First-principles data

DFT-r2SCAN gives the (11-20) surface of ZrNiSi [P63mc] (8.0 Å film) (remark: doubtful: it includes the strain energy of another functional's geometry) a surface energy of 2.4 J/m². DFT-PBEsol predicts that the (100) surface of Ba8La [I4/mmm] (12.6 Å film) has a surface energy of 0.4 J/m². BEEF-vdW gives hexagonal GaNiPtSc(11-20) surface [P-6m2] (t_film = 10.4 Å) (remark: doubtful: it includes the strain energy of another functional's geometry) a surface energy of 1.4 J/m². DFT-r2SCAN predicts that the (10-10) surface of Pd5Zn [P-62m] (8.2 Å film) has a surface energy of 1.8 J/m². DFT-HSE06 gives tetragonal PbS5Sr4(100) surface [I4/mmm] (t_film = 6.3 Å) a surface energy of 0.9 J/m². SevenNet-l3i5 (machine-learned potential) predicts that tetragonal AgCu9(110) surface [P4/m] (t_film = 12.2 Å) has a surface energy of 1.6 J/m². DFT-r2SCAN gives monoclinic GaInZn(001) surface [C2/m] (t_film = 17.9 Å) (remark: doubtful: it includes the strain energy of another functional's geometry) a surface energy of 0.8 J/m². DFT-HSE06 predicts that trigonal Al2CuRu3(10-10) surface [P-3m1] (t_film = 3.6 Å) (remark: doubtful: it includes the strain energy of another functional's geometry) has a surface energy of 2.5 J/m². DFT-HSE06 gives tetragonal MnN2Ni(110) surface [I-42d] (t_film = 4.5 Å) (remark: doubtful: it includes the strain energy of another functional's geometry) a surface energy of 1.3 J/m². PET-OMAD-S (machine-learned potential) predicts that NiAs-type IrSn(010) surface (t_film = 10.3 Å) has a surface energy of 1.3 J/m². DFT (LDA) gives tetragonal GaPd2SiSr(100) surface [P4/nmm] (t_film = 6.4 Å) (remark: doubtful: it includes the strain energy of another functional's geometry) a surface energy of 1.1 J/m². DFT-HSE06 predicts that monoclinic CGe2La2Mn2(010) surface [C2/m] (t_film = 4.1 Å) (remark: doubtful: it includes the strain energy of another functional's geometry) has a surface energy of 0.7 J/m². PBEsol+D3(BJ) gives monoclinic Cd2Mg2S3Se(010) surface [Cm] (t_film = 6.2 Å) (remark: doubtful: it includes the strain energy of another functional's geometry) a surface energy of 0.7 J/m². HSE03 predicts that tetragonal Au8Ge(110) surface [I4/mmm] (t_film = 12.3 Å) (remark: doubtful: it includes the strain energy of another functional's geometry) has a surface energy of 0.9 J/m². HSE12 gives cubic AuBiCa2(110) surface [Fm-3m] (t_film = 5.3 Å) (remark: doubtful: it includes the strain energy of another functional's geometry) a surface energy of 0.6 J/m². DFT-PBEsol predicts that rhombohedral Co3Fe3Mn(11-20) surface [R3m] (t_film = 4.9 Å) (remark: doubtful) has a surface energy of 3.0 J/m². DFT (LDA) predicts that tetragonal Pd4Ti(001) surface [I4/m] (t_film = 3.8 Å) (remark: doubtful: it includes the strain energy of another functional's geometry) has a surface energy of 2.2 J/m². MS0 predicts that tetragonal Ag2KPSe4(100) surface [I-42m] (t_film = 10.3 Å) (remark: doubtful: it includes the strain energy of another functional's geometry) has a surface energy of 0.1 J/m². vdW-DF-C09 gives the (10-11) surface of Pt3Ag2 [R-3m] (9.6 Å film) (remark: doubtful: it includes the strain energy of another functional's geometry) a surface energy of 2.1 J/m². DFT-PBEsol predicts that monoclinic AsSc3Te3(010) surface [P21/m] (t_film = 7.9 Å) has a surface energy of 0.8 J/m². DFT-PBEsol predicts that the (001) surface of KGaH2 [Cmcm] (13.5 Å film) has a surface energy of 0.6 J/m². PET-OMat-S (machine-learned potential) gives rhombohedral GaNTi2(11-20) surface [R3m] (t_film = 4.4 Å) a surface energy of 2.0 J/m². DFT-PBEsol gives hexagonal MgNiSc(10-10) surface [P-62m] (t_film = 18.2 Å) a surface energy of 1.3 J/m². HISS predicts that the (100) surface of Fe5Co3 [I4/mmm] (5.9 Å film) (remark: doubtful: it includes the strain energy of another functional's geometry) has a surface energy of 2.2 J/m².